a fit to the RPA's screening (on r²SCAN's bands) predicts that cubic ZrHfSrBaO6 (space group F-43m) has an inverse range of the dielectric screening of 1.42 Å⁻¹.
a fit to the RPA's screening (on r²SCAN's bands) predicts that wurtzite-derived Mg2PN3 has an inverse range of the dielectric screening of 1.40 Å⁻¹.
a fit to the RPA's screening (on r²SCAN's bands) gives trigonal thallium(I) tungstate (space group P-3m1) an inverse range of the dielectric screening of 1.25 Å⁻¹.
a fit to the RPA's screening (on r²SCAN's bands) predicts that orthorhombic ZnMg4Se5 (space group Cmc2_1) has an inverse range of the dielectric screening of 1.15 Å⁻¹.